Simulation summary

Within SevenNet-l3i5 (machine-learned potential), Na4AuIBrCl (space group P2/m) is found to have a Debye temperature ΘD from the average sound velocity of 162.4 K.
Within r2SCAN meta-GGA, CdAs2 (space group Pna21) is found to have a Debye temperature ΘD from the average sound velocity of 227.9 K.
Within DFT (PBEsol), KNaCdSnS4 (space group I-4) is found to have a Debye temperature ΘD from the average sound velocity of 194.1 K.
Within HSE06 hybrid DFT, W2CoRu5 (space group I4/mmm) is found to have a Debye temperature ΘD from the average sound velocity of 497.9 K.
Within DFT (PBEsol), CoBiTe (space group Pmn21) is found to have a Debye temperature ΘD from the average sound velocity of 281.2 K.
ZrPtCoZn (space group I-4m2) was studied in DFT (PBEsol), where its Debye temperature ΘD from the average sound velocity equals 268.8 K.
Within DFT (PBEsol), AlB2-type TiB2 (space group P6/mmm) is found to have a Debye temperature ΘD from the average sound velocity of 1234 K. In experiments on it, the Debye temperature is 820 K (calorimetric, low temperature, acoustic modes only convention, low-temperature heat capacity).
Within HSE06 hybrid DFT, Sn2CSi5 (space group P-42m) is found to have a Debye temperature ΘD from the average sound velocity of 441.3 K.
Within PET-MAD-S 1.6 (machine-learned potential), In3Ga2AsSb4 (space group Imm2) is found to have a Debye temperature ΘD from the average sound velocity of 220.7 K.
Within DFT (PBEsol), Na2PbS2 (space group P-3m1) is found to have a Debye temperature ΘD from the average sound velocity of 248.5 K.
Within DFT (PBEsol), CsMgSb (space group P4/nmm) is found to have a Debye temperature ΘD from the average sound velocity of 170.2 K.
Within DFT (PBEsol), Ti2MnB2 (space group Cmmm) is found to have a Debye temperature ΘD from the average sound velocity of 786.9 K.
Within SevenNet-0 (machine-learned potential), Ag2PbSnS2Se2 (space group C2) is found to have a Debye temperature ΘD from the average sound velocity of 131.3 K.
K3MgCdBiO6 (space group C2) was studied in DFT (PBEsol), where its Debye temperature ΘD from the average sound velocity equals 394.2 K.
Within r2SCAN meta-GGA, In3BAl2Sb6 (space group Pmm2) is found to have a Debye temperature ΘD from the average sound velocity of 249.0 K.
LaSeF (space group P-6m2) was studied in r2SCAN meta-GGA, where its Debye temperature ΘD from the average sound velocity equals 317.1 K.
KNa2Cu3P2 (space group R-3m) was studied in DFT (PBEsol), where its Debye temperature ΘD from the average sound velocity equals 318.1 K.
CuTlGeS4 (space group I-4) was studied in DFT (PBEsol), where its Debye temperature ΘD from the average sound velocity equals 229.5 K.
Within DFT (PBEsol), Fr2Cs6Te3Se (space group Fmm2) is found to have a Debye temperature ΘD from the average sound velocity of 89.52 K.
LiAl2NbO6 (space group R3) was studied in DFT (PBEsol), where its Debye temperature ΘD from the average sound velocity equals 687.2 K.
W2Cr3Si (space group Amm2) was studied in DFT (PBEsol), where its Debye temperature ΘD from the average sound velocity equals 428.5 K.
Rh2CuAl (space group P4/mmm) was studied in HSE06 hybrid DFT, where its Debye temperature ΘD from the average sound velocity equals 428.9 K.
Within DFT (PBEsol), W2RuIr (space group I4/mmm) is found to have a Debye temperature ΘD from the average sound velocity of 409.4 K.
lutetium orthoniobate (space group P21/c) was studied in DFT (PBEsol), where its Debye temperature ΘD from the average sound velocity equals 500.4 K.
Cu2GaBS4 (space group I-4) was studied in DFT (PBEsol), where its Debye temperature ΘD from the average sound velocity equals 442.2 K.
RbScTe2 (space group R-3m) was studied in DFT (PBEsol), where its Debye temperature ΘD from the average sound velocity equals 205.0 K.
Within r2SCAN meta-GGA, SrScTe3 (space group C2/m) is found to have a Debye temperature ΘD from the average sound velocity of 168.8 K.
Within DFT (PBEsol), RbInS2 (space group I4/mcm) is found to have a Debye temperature ΘD from the average sound velocity of 207.3 K.
Within DFT (PBEsol), MgPdGa (space group P-6m2) is found to have a Debye temperature ΘD from the average sound velocity of 330.0 K.
ordered Sn0.6Si0.4 (space group R3m) was studied in PET-OMAD-S (machine-learned potential), where its Debye temperature ΘD from the average sound velocity equals 244.7 K.
Within DFT (PBEsol), K2TlInO4 (space group P2/m) is found to have a Debye temperature ΘD from the average sound velocity of 347.3 K.
WGe3O8 (space group Immm) was studied in PET-OMAD-S (machine-learned potential), where its Debye temperature ΘD from the average sound velocity equals 616.2 K.